Simulation summary

[LAK on r²SCAN geometries] a-InGaZnO4 (low density, 5.53 g/cc), O atom (bonded to 1 In, 1 Ga and 2 Zn; 2.88 Å from the defect) at interstitial H (charge -1; as a hydroxyl; nearest metals Zn at 2.3 Å, In at 2.6 Å, Zn at 2.9 Å, In at 2.9 Å and Ga at 2.9 Å) (remark: such values missed their lab check; a learned potential made the glass; metals trap two of the electrons, and in HSE06 such forms are almost never as stable as charge +1; the sign means little, as η is near 1): ¹⁷O quadrupolar coupling constant C_Q = 3.82 MHz